{"formula": "amorphous SiO2 surface with Si-CH3 species at an areal density of 4.1 nm⁻²", "case": "C atom (in a molecule with no bond to the surface; bonded to 3 H and C) of intact adsorbed Si(nPr)(OMe)3, θ = 0.69 nm⁻²", "xc": "r²SCAN+rVV10", "remark": "one small patch, and a learned potential made the glass", "d(C–H) [Å]": 1.09, "C–C bond length [Å]": 1.52, "height above the topmost non-hydrogen atom of the adsorbate-free surface [Å]": 1.6}